Relaxed structures from a DFT study of these cases:
- solid Ca(C11H21N2)2 (C11H21N2 has SMILES CC(=CC(C)=NC(C)C)[N-]C(C)C); molecular crystal
- gaseous Ca(C11H21N2)2 (C11H21N2 has SMILES CC(=CC(C)=NC(C)C)[N-]C(C)C)

They can include metastable forms, forms that only their symmetry keeps from distorting, and reference structures, such as a clean host or a free molecule. Many lattices were held, and may come from another functional.

The crystal (Ca(C11H21N2)2), relaxed in rev-vdW-DF2 with the lattice free:
{"group": "C2/c", "cell": {"a": 47.889, "b": 8.996, "c": 16.482, "beta": 93.53}, "sites": [["C", "8f", 0.0235, 0.2745, 0.1133], ["C", "8f", 0.0256, 0.2191, 0.4129], ["C", "8f", 0.0273, 0.347, 0.4735], ["C", "8f", 0.0376, 0.2216, 0.6893], ["C", "8f", 0.0393, 0.1941, 0.0481], ["C", "8f", 0.0421, 0.292, 0.1917], ["C", "8f", 0.0452, 0.3392, 0.827], ["C", "8f", 0.0508, 0.1377, 0.4082], ["C", "8f", 0.0513, 0.2024, 0.7751], ["C", "8f", 0.0577, 0.0064, 0.3662], ["C", "8f", 0.0867, 0.0537, 0.8899], ["C", "8f", 0.1047, 0.2793, 0.5987], ["C", "8f", 0.1079, 0.0753, 0.1772], ["C", "8f", 0.1119, 0.4094, 0.3397], ["C", "8f", 0.116, 0.4058, 0.7298], ["C", "8f", 0.1195, 0.2753, 0.6832], ["C", "8f", 0.1242, 0.4449, 0.8114], ["C", "8f", 0.1263, 0.3576, 0.0025], ["C", "8f", 0.1329, 0.0216, 0.6571], ["C", "8f", 0.1477, 0.4168, 0.9446], ["C", "8f", 0.1563, 0.0665, 0.4258], ["C", "8f", 0.1602, 0.066, 0.171], ["C", "8f", 0.1772, 0.366, 0.9731], ["C", "8f", 0.188, 0.0901, 0.4307], ["C", "8f", 0.1948, 0.2392, 0.3915], ["C", "8f", 0.1966, 0.4765, 0.2135], ["C", "8f", 0.1986, 0.2984, 0.6219], ["C", "8f", 0.2127, 0.3818, 0.6943], ["C", "8f", 0.2273, 0.0727, 0.9156], ["C", "8f", 0.2378, 0.1158, 0.2039], ["C", "8f", 0.238, 0.2821, 0.8134], ["C", "8f", 0.2425, 0.0089, 0.4862], ["C", "8f", 0.243, 0.1883, 0.8821], ["Ca", "4e", 0, 0.0469, 0.25], ["Ca", "8f", 0.1718, 0.1891, 0.8068], ["H", "8f", 0.0124, 0.3327, 0.5213], ["H", "8f", 0.0145, 0.2289, 0.6901], ["H", "8f", 0.0183, 0.388, 0.091], ["H", "8f", 0.0224, 0.4541, 0.4433], ["H", "8f", 0.0225, 0.3576, 0.8286], ["H", "8f", 0.0263, 0.1805, 0.9911], ["H", "8f", 0.0309, 0.3482, 0.2394], ["H", "8f", 0.0426, 0.1286, 0.649], ["H", "8f", 0.0446, 0.3252, 0.6614], ["H", "8f", 0.0456, 0.0818, 0.069], ["H", "8f", 0.0484, 0.3554, 0.5032], ["H", "8f", 0.0497, 0.1834, 0.2158], ["H", "8f", 0.0538, 0.3262, 0.8901], ["H", "8f", 0.0545, 0.4396, 0.8015], ["H", "8f", 0.0585, 0.2556, 0.0346], ["H", "8f", 0.0609, 0.3584, 0.1805], ["H", "8f", 0.0679, 0.1798, 0.4485], ["H", "8f", 0.0741, 0.1985, 0.7692], ["H", "8f", 0.0857, 0.1669, 0.9148], ["H", "8f", 0.0881, 0.0131, 0.1698], ["H", "8f", 0.0903, 0.1851, 0.5878], ["H", "8f", 0.0927, 0.3825, 0.5894], ["H", "8f", 0.097, 0.3623, 0.2933], ["H", "8f", 0.0975, 0.0172, 0.4362], ["H", "8f", 0.0999, 0.0616, 0.8373], ["H", "8f", 0.1007, 0.4233, 0.3956], ["H", "8f", 0.103, 0.4901, 0.6981], ["H", "8f", 0.1049, 0.393, 0.9836], ["H", "8f", 0.1062, 0.1742, 0.1377], ["H", "8f", 0.1103, 0.1133, 0.2409], ["H", "8f", 0.1201, 0.2742, 0.5515], ["H", "8f", 0.1266, 0.235, 0.0033], ["H", "8f", 0.1285, 0.3266, 0.3531], ["H", "8f", 0.1307, 0.05, 0.5917], ["H", "8f", 0.1313, 0.398, 0.065], ["H", "8f", 0.1456, 0.1564, 0.4571], ["H", "8f", 0.1473, 0.4601, 0.448], ["H", "8f", 0.1474, 0.0668, 0.3622], ["H", "8f", 0.1505, 0.0393, 0.9543], ["H", "8f", 0.1599, 0.1681, 0.134], ["H", "8f", 0.1634, 0.1018, 0.2352], ["H", "8f", 0.1749, 0.4983, 0.7279], ["H", "8f", 0.1767, 0.2699, 0.6324], ["H", "8f", 0.1785, 0.0005, 0.6554], ["H", "8f", 0.1787, 0.2435, 0.9756], ["H", "8f", 0.183, 0.4077, 0.0346], ["H", "8f", 0.1851, 0.3324, 0.4229], ["H", "8f", 0.1866, 0.2403, 0.3275], ["H", "8f", 0.1929, 0.4065, 0.9321], ["H", "8f", 0.1948, 0.095, 0.4959], ["H", "8f", 0.1959, 0.3987, 0.1617], ["H", "8f", 0.1986, 0.366, 0.5662], ["H", "8f", 0.2071, 0.4195, 0.2659], ["H", "8f", 0.2101, 0.1946, 0.6113], ["H", "8f", 0.2175, 0.2594, 0.3927], ["H", "8f", 0.2208, 0.1276, 0.1564], ["H", "8f", 0.229, 0.1413, 0.2625], ["H", "8f", 0.2311, 0.0005, 0.542], ["H", "8f", 0.2336, 0.416, 0.6766], ["H", "8f", 0.2366, 0.4616, 0.0001], ["H", "8f", 0.2366, 0.2943, 0.0859], ["H", "8f", 0.2441, 0.0021, 0.7073], ["H", "8f", 0.2448, 0.1283, 0.473], ["N", "8f", 0.0018, 0.1915, 0.3693], ["N", "8f", 0.0412, 0.0635, 0.8103], ["N", "8f", 0.1344, 0.1563, 0.7078], ["N", "8f", 0.1416, 0.3662, 0.8606], ["N", "8f", 0.2012, 0.0346, 0.8905], ["N", "8f", 0.2145, 0.2836, 0.7657]]}

A free molecule (22 C, 1 Ca, 42 H and 4 N atoms), relaxed in rev-vdW-DF2:
69
pbc="F F F"
H 2.162 1.922 3.598
H 0.262 -2.408 -3.756
H 0.191 4.25 2.548
H 1.02 3.589 3.974
H -0.75 3.491 3.841
H 3.232 -1.105 3.845
H 3.72 0.601 3.832
H 4.186 -0.474 2.492
H 1.555 0.488 -4.72
H 1.658 -1.286 -4.787
H 2.788 -0.36 -3.772
H -1.498 -4.305 -1.796
H -1.167 -3.876 -3.49
H -2.722 -3.445 -2.744
H -1.634 2.556 -0.627
H -2.642 1.197 -0.042
H -3.283 2.845 -0.026
H -3.179 1.024 2.473
H -3.782 2.703 2.49
H -2.497 2.193 3.619
H 2.52 -1.478 -0.865
H 3.669 -2.688 -0.233
H 3.878 -0.959 0.166
H 0.59 -3.187 1.911
H 1.717 -3.997 0.787
H 0.555 -2.808 0.163
H 0.974 2.542 -0.285
H 2.472 3.166 -1.001
H 2.451 1.538 -0.278
H 0.352 2.274 -4.016
H 1.214 3.612 -3.205
H -0.276 2.934 -2.492
H -1.659 -2.25 1.614
H -3.436 -2.208 1.715
H -2.551 -0.724 1.34
H -4.035 -1.777 -1.995
H -3.984 -0.471 -0.794
H -4.845 -1.99 -0.418
H -1.61 3.541 1.661
H 2.891 -2.267 2.086
H 2.413 1.475 -2.786
H -2.705 -3.241 -0.417
C 1.541 1.394 2.875
C 0.023 -1.735 -2.933
C 0.341 2.082 2.567
C 2.087 0.144 2.479
C 0.781 -0.535 -2.949
C -1.035 -2.202 -2.114
N -0.597 1.664 1.713
N 1.562 -0.677 1.574
N 0.715 0.428 -2.031
N -1.487 -1.594 -1.016
C 0.192 3.421 3.276
C 3.379 -0.225 3.198
C 1.743 -0.418 -4.123
C -1.639 -3.526 -2.564
C -2.369 2.253 0.137
C -2.881 2.077 2.596
C 3.134 -1.755 0.008
C 1.216 -3.043 1.016
C 1.865 2.256 -0.874
C 0.647 2.682 -3.038
C -2.566 -1.815 1.166
C -3.959 -1.565 -0.919
C -1.82 2.459 1.553
C 2.248 -1.936 1.251
C 1.474 1.669 -2.234
C -2.663 -2.139 -0.328
Ca -0.149 -0.006 0.107

A free molecule (22 C, 1 Ca, 42 H and 4 N atoms), relaxed in rev-vdW-DF2:
69
pbc="F F F"
H 0.767 -2.552 3.755
H 0.862 3.62 -2.711
H 1.171 -4.621 1.308
H -0.534 -4.842 1.729
H 0.65 -4.466 3
H 1.564 0.465 4.62
H 0.925 -1.09 5.2
H -0.131 0.338 5.115
H -2.292 2.989 -3.539
H -1.037 4.213 -3.247
H -2.28 3.894 -2.018
H 3.684 2.975 -1.259
H 2.925 3.613 -2.735
H 3.791 2.061 -2.771
H -2.726 -2.841 -0.561
H -2.275 -4.449 -1.186
H -2.281 -4.134 0.571
H -0.539 -3.277 -2.68
H 0.753 -2.299 -1.944
H -0.926 -1.69 -2.002
H -2.365 1.832 2.498
H -1.731 3.02 3.669
H -1.868 1.297 4.118
H 1.098 2.531 1.185
H 0.019 3.744 1.918
H -0.641 2.565 0.771
H -2.678 -0.673 -0.306
H -4.247 0.14 -0.386
H -2.925 0.875 0.552
H -2.746 0.839 -3.791
H -4.194 0.21 -2.957
H -2.652 -0.684 -2.883
H 2.724 -0.026 1.263
H 4.005 -1.107 0.659
H 2.309 -1.472 0.297
H 4.556 -1.169 -1.86
H 3.628 -0.143 -2.991
H 2.838 -1.521 -2.195
H 0.054 -4.148 -0.434
H 0.514 1.981 3.564
H -3.253 2.051 -1.615
H 3.938 0.937 -0.713
C 0.424 -1.968 2.901
C 0.654 2.675 -2.21
C 0.141 -2.759 1.76
C 0.313 -0.581 3.18
C -0.728 2.374 -2.136
C 1.827 1.984 -1.809
N -0.255 -2.293 0.574
N -0.049 0.355 2.305
N -1.257 1.302 -1.542
N 1.853 0.828 -1.15
C 0.365 -4.252 1.964
C 0.684 -0.2 4.607
C -1.63 3.422 -2.774
C 3.125 2.696 -2.168
C -2.05 -3.698 -0.412
C -0.305 -2.591 -1.85
C -1.623 1.988 3.298
C 0.087 2.694 1.594
C -3.161 0.32 -0.37
C -3.1 0.322 -2.887
C 3.037 -0.646 0.407
C 3.571 -0.711 -2.051
C -0.584 -3.246 -0.494
C -0.206 1.743 2.759
C -2.708 1.088 -1.614
C 3.145 0.183 -0.877
Ca -0.024 -0.015 -0.015
